DFT results

Ru(10-10) + 17.4 Cl/nm² (adsorbed on the bare surface), 0.92 nm² cell; RPBE//r2SCAN+rVV10 (remark: a rebuilt layer, which a real surface needn't reach; its electronic state is in doubt; r2SCAN+rVV10 missed its lab check on level shifts; r2SCAN+rVV10's magnetism here may be an artefact); work function 6.35 eV; change in work function from the unmodified surface 1.78 eV
B adatom layer on the (100) face of iridium, 1.19 nm² cell; rev-vdW-DF2; work function (7.6 per nm²) 5.65 eV; mean Bader charge per adsorbate (7.6 per nm²) 0.24 e
Pt2Al3 (P-3m1), unsupported nanowire of diameter 0.44 nm with its axis along [0001], made, 5 atoms per repeat, as Al3Pt2; r2SCAN (remark: this method missed its lab check on elements' work functions); work function 4.40 eV